When NiPt(CN)6 [Fm-3m] is calculated with r2SCAN+rVV10, the net magnetization is 0.0 Bohr magnetons per atom. When hexagonal KCu2Te2 [P63/mmc, No. 194] is calculated with r2SCAN, the atomic volume is 26 Å³ per atom.